Crystal  System  Functional  Remark  Result
OH/H-terminated Ge(100)-(2×1) (one of each per dimer, all OH on the same side of the dimer row)  band of the bend of GeH bonded to three Ge (2 modes per cell) at the reacting site after the step O-H* + MoO2Cl2 → O-MoO2Cl* + HCl, 1.3 nm² surface cell  DFT-PBEsol  not checked against measurements; the product may have lower forms; rough, from few k-points  infrared intensity per cell, sum of the two in-plane polarizations 930 km/mol
Si(100)-(2×1), with one H on each dimer atom  band of the bend of CH bonded to two C and Hf (mixed with the C-C stretch of CH bonded to two C and Hf; the highest in wavenumber of 6 such; 2 modes per cell) at the reacting site after the step Si-H* + HfCp(NMe2)3 → Si-Hf(C5H5)(NMe2)2* + HNMe2, 1.2 nm² cell  DFT-PBEsol  not checked against measurements; the product may have lower forms  absolute IR intensity A per cell (E-field perpendicular to the surface) 2.0 km/mol
OH-terminated α-Al2O3(0001) with 15.3 bridging OH nm⁻²  band of the Mo-Cl stretch of Cl bonded to Mo (2 modes per cell) at the reacting site after the step O-H* + MoCl5 → O-MoCl4* + HCl, 1.4 nm² surface cell  r²SCAN+rVV10  not checked against measurements; the product may have lower forms; less sure, as it couples to atoms that were held  absolute IR intensity A per cell (E-field perpendicular to the surface) 24 km/mol
hydroxylated MgO(111), with 13.1 bridging OH per nm²  band of the O-H stretch of OH bonded to three Mg (6 modes per cell) at the reacting site before the step O-H* + MoO2Cl2 → O-MoO2Cl* + HCl, 0.9 nm² surface cell  DFT-PBEsol  not checked against measurements  absolute IR intensity A per cell (E-field perpendicular to the surface) 14 km/mol
α-quartz SiO2(10-10) with 7.6 vicinal silanols per nm²  band of the Si-O stretch of OH bonded to Si (mixed with the motion of the slab's own bonds; the higher in wavenumber of 2 such; 5 modes per cell), 1.3 nm² surface cell  DFT-PBEsol  not checked against measurements; rough, from few k-points  infrared intensity per cell, sum of the two in-plane polarizations 99 km/mol
pristine m-HfO2(-111) surface  band of the rock of CH3 bonded to N (the highest in wavenumber of 3 such; one mode per cell) at the reacting site after the step SiMe3(NMe2) → SiMe3* + NMe2*, 1.3 nm² surface cell  r²SCAN+rVV10  not checked against measurements; the product may have lower forms  absolute IR intensity A per cell (E-field perpendicular to the surface) 5.8 km/mol
(3 OH + H2O)/GaN(0001) with one adsorbate atop every surface Ga  band of the torsion of OH2 bonded to Ga (mixed with the torsion of OH bonded to Ga; the 3rd highest in wavenumber of 3 such; one mode per cell), 1.0 nm² surface cell  rev-vdW-DF2  not checked against measurements; the slab has an unscreened polarization field  absolute IR intensity A per cell (E-field perpendicular to the surface) 0.1 km/mol
(0001) face of beta-Si3N4 carrying 6.0 NH2 sites and 6.0 NH sites per nm²  band of the Si-C stretch of CH3 bonded to Si (mixed with the skeletal bend at Si bonded to C and three N; the higher in wavenumber of 2 such; one mode per cell) at the reacting site after the step N-H* + SiMe2(NMe2)2 → N-SiMe(NMe2)2* + CH4, 1.5 nm² surface cell  rev-vdW-DF2  not checked against measurements; the product may have lower forms  absolute IR intensity A per cell (E-field perpendicular to the surface) 1.1 km/mol
(10-10) surface of AlN with one NH2 group bonded to each outermost aluminum and one hydrogen atom to each outermost nitrogen  band of the bend of NH bonded to Al and Mo (mixed with the antisymmetric Mo-O stretch of O bonded to Mo; one mode per cell) at the reacting site after the step N-H* + MoO2Cl2 → N-MoO2Cl* + HCl, 0.9 nm² surface cell  DFT-PBEsol  not checked against measurements; the product may have lower forms  absolute IR intensity A per cell (E-field perpendicular to the surface) 90 km/mol
Co(0001) (clean)  band of the umbrella of CH3 bonded to C (one mode per cell) at the reacting site after the step EtSH → SEt* + H* (EtSH dissociates at a bond to H), 0.8 nm² surface cell  r²SCAN+rVV10  not checked against measurements; the product may have lower forms  absolute IR intensity A per cell (E-field perpendicular to the surface) 1.1 km/mol
fluorinated bixbyite In2O3(111), with 10.1 F per nm²  band of the In-F stretch of F bonded to two In (4 modes per cell), 1.8 nm² surface cell  r²SCAN+rVV10  not checked against measurements; one of several forms of this termination; noisy force constants; less sure, as it couples to atoms that were held  absolute IR intensity A per cell (E-field perpendicular to the surface) 80 km/mol
Si0.5Ge0.5(001)(2×1) with chemisorbed H on all spectator sites  band of the symmetric Si-H stretch of SiH3 bonded to Si (2 modes per cell) at the reacting site after the step Si2H6(g) → SiH3* + SiH3* (at the two atoms of one dimer (bare Si and bare Si)), 2.5 nm² surface cell  DFT-PBEsol  not checked against measurements; the product may have lower forms  absolute IR intensity A per cell (E-field perpendicular to the surface) 30 km/mol
Cu(111) (clean)  band of the antisymmetric C-H stretch of CH3 bonded to C (mixed with the antisymmetric C-H stretch of CH2 bonded to C and S; the lower in wavenumber of 2 such; one mode per cell) at the reacting site after the step EtSH → SEt* + H* (EtSH dissociates at a bond to H), 0.9 nm² surface cell  DFT-PBEsol  not checked against measurements; the product may have lower forms  absolute IR intensity A per cell (E-field perpendicular to the surface) 2.5 km/mol